Calculated properties

r2SCAN ΔSCF on r2SCAN+rVV10 geometries run on amorphous SiO2 with 4.1 OH per nm², Si atom (in C2H6NSi; bonded to H, N and C, and to O of the surface) of the adsorbed product of the step O-SiH(NMe2)2* → O-SiH(NMeCH2)* + HNMe2 (earlier: SiH(NMe2)3 binds at O-H and loses NMe2 as HNMe2), coverage 0.69 per nm² (remark: not checked against measurements; one small patch, and a learned potential made the glass; the surface is metastable, as it has a lower form; the product may have lower forms) finished: core-level Si 2p3/2 binding-energy shift (relative to Si bonded to H and 3 N in gaseous SiH(NMe2)3) = 1.54 eV, initial-state part of the Si 2p3/2 shift (relative to Si bonded to H and 3 N in gaseous SiH(NMe2)3) = 1.94 eV, final-state (screening) part of the Si 2p3/2 shift (relative to Si bonded to H and 3 N in gaseous SiH(NMe2)3) = -0.40 eV
PBEsol ΔSCF on r2SCAN+rVV10 geometries run on a-HfO₂ with OH coverage of 6.7 nm⁻², Si atom (bonded to 4 O, and to O of the surface) of intact adsorbed Si(OEt)4, coverage = 0.84/nm2 (remark: not checked against measurements; one small patch, and a learned potential made the glass; a bond of the surface opens) finished: core-level Si 2p3/2 binding-energy shift (relative to Si bonded to 4 O in gaseous Si(OEt)4) = -0.05 eV
r2SCAN ΔSCF on r2SCAN+rVV10 geometries run on bare amorphous Al₂O₃ substrate, Si atom (in Cl2Si; bonded to 2 Cl, and to 2 O of the surface) of reacted SiCl4 (split into Cl2Si (on O) and 2 × Cl (on Al)), coverage = 0.90/nm2 (remark: not checked against measurements; one small patch, and a learned potential made the glass; other products may be lower) finished: XPS chemical shift of Si 2p3/2 vs. Si bonded to 4 Cl in SiCl₄(g) = -0.47 eV, initial-state component of the Si 2p3/2 binding energy shift with respect to Si coordinated by 4 Cl atoms in gaseous SiCl₄ = 0.13 eV, final-state component ΔE_final of the Si 2p3/2 shift from Si bonded to 4 Cl in SiCl₄ gas = -0.60 eV